Crystal; Symmetry; Case; expt.; Functional; Remark; Result
Y2Cr2Si3; C2/m; -; -; PET-OMat-S (machine-learned potential); -; bulk modulus 91 GPa
ordered HfRhGa0.5Al0.5; #187; in the Ti2Rh2GaAl lattice; -; LAK; -; density of states within about 0.2 eV of the Fermi level 0.434 states/eV per atom
Lu2VNiO6; R-3; on the lattice of La2VNiO6; -; PBEsol; doubtful; net magnetic moment 0.1 μB per atom
FeCuAl; #129; ↑↓↑↓ spin order; -; SCAN+rVV10; doubtful; energy relative to the parallel start 390.4 meV per Fe atom
W2AuSe4; #227; -; -; r2SCAN+rVV10; doubtful: the cells may be in different spin or electronic states, so their differences needn't come from the stated change; density of states within about 0.4 eV of the Fermi level 0.899 states/eV per atom
Zr2N; #141; -; -; optB88-vdW; -; density of states within about 0.2 eV of the Fermi level 0.429 states/eV per atom
NaSb; #14; -; band gap 0.82 eV; r2SCAN; -; calculated smallest direct gap 0.863 eV
LaAu3As2; #12; -; -; WC; -; density of states within about 0.4 eV of the Fermi level 0.203 states/eV per atom
Ag2CoNiAl4; #99; in the Ru2CoNiAl4 lattice; -; PBEsol+SOC; -; net magnetic moment 0.1 μB per atom
RbKNaP; #186; -; -; PBEsol; -; mean electron effective mass 0.12 electron masses
ordered PbS0.5Se0.25Te0.25; #121; in the Hg4S2SeTe lattice; -; PBEsol; -; density of states within about 0.2 eV of the Fermi level 0.302 states/eV per atom
WMo2S3Se3; #8; -; -; HSE06+D3(BJ); -; formation energy -0.9 eV per atom
A15 Zr3Au; -; -; -; rev-vdW-DF2; -; density of states within about 0.2 eV of the Fermi level 1.116 states/eV per atom
Y4AuZn; #123; -; -; PBEsol; -; bulk modulus 56 GPa
Nb2V2B3; C2/m; -; -; SCAN+rVV10; -; density of states within about 0.2 eV of the Fermi level 0.407 states/eV per atom
SrCuCrS3; #11; ↑↓↑↓ spin order; -; LDA (VWN)+U; -; net magnetic moment 0.0 μB per atom